formula  space group  theory  atomic volume [Å³ per atom]
CuTlSSe  I2_12_12_1  DFT-r2SCAN  23.9